Calculated properties

Calculations on tetragonal BePdSe₂ in P4₂/mmc with r2SCAN meta-GGA yield a D_calc of 5.84 g/cm^3, a decomposition energy (negative if stable) of 37 meV atom⁻¹ and a cohesive energy Ec of 3.87 eV atom⁻¹.

With HSE06 hybrid DFT, we obtain for the neutral O vacancy in monoclinic lithium zirconate (O-rich conditions) an E_form of 6.81 eV.

Calculations on rhombohedral La₃SbSe₃ in R3c (elements: metals) with r2SCAN meta-GGA yield a lowest formation energy of an AB + BA antisite defect pair of 6.60 eV.

With band alignment (HSE06, as a correction to r2SCAN+rVV10), we obtain for a (001) slab of monoclinic BS₄W in P2₁ (atoms: as cut, against: water) a CBM energy above the H⁺/H₂ level at pH 7 (HSE06) of 0.54 eV, a HSE06 driving force for water oxidation at pH 7 of 0.68 eV and a limiting margin by which the HSE06 band edges straddle the water redox potentials at pH 7 of 0.54 eV.